compound & system & theory & remark & result \\
\hline
Si dangling-bond defect with mixed Si2O back-bonding near the Si(001)-SiO$_2$ interface (model 3) & 0.7 Å into the Si from interface 2, total charge 0, reaction: Si-H + H′2 → Si-H′ + HH′ & r2SCAN & one path at one site in one model; the products have a lower arrangement; the same calculation in HSE06 missed its lab check & backward barrier 1.34 eV; energy of the final state relative to the initial state 0.13 eV \\
chlorine-passivated Si$_{0.5}$Ge$_{0.5}$(100)-2×1 surface with a single Cl bonded to every dimer atom & etch step (*Ge)GeCl3 → *GeCl + GeCl2(g) (GeCl2 leaving; once the site has reacted with 2 HCl), reacting Ge with initial Ge–Cl 2.15, 2.15, 2.16 Å and Ge–Ge 2.49 Å, 2.15 Å and 2.49 Å bonds cleaved, 1.22 nm² supercell & HSE06-D3(BJ)//r2SCAN+rVV10 & r2SCAN+rVV10 missed its lab check on barriers; includes the strain of a crowded layer; may include the relief of strain in an etched pit; one random arrangement of the alloy & E(TS) − E(adsorbed products) 0.93 eV \\
hydroxylated (101) surface of α-cristobalite SiO$_2$, 4.9 OH nm⁻², all single silanols & reaction O-SiH(NMe2)2* + O3 → O-SiH(NMe2)(NMeCH2-OOOH)* (oxidant's insertion; following O-H* + SiH(NMe2)3 → O-SiH(NMe2)2* + HNMe2; the grafted Si is bonded to one O of the surface), 1.63 nm² surface cell & rev-vdW-DF2//r2SCAN+rVV10 & not checked against measurements; a higher saddle may lie on the way; one determinant describes ozone poorly; the saddle covers only a later part of the step; the saddle covers only part of the step; the saddle may be that of another motion & reverse activation barrier E$_a$(rev) 0.73 eV \\
O vacancy near the SiO$_2$/Si$_{0.75}$Ge$_{0.25}$(001) interface, with Si$_{0.75}$Ge$_{0.25}$ strained to Si & 5.7 Å into the amorphous SiO2 from interface 1, total charge +1, reaction: Si-H-Si → Si-Si + H on a nearby anion & HISS & one path at one site in one model; the products have a lower arrangement; not checked against measurements & backward barrier 1.59 eV; energy of the final state relative to the initial state 1.17 eV \\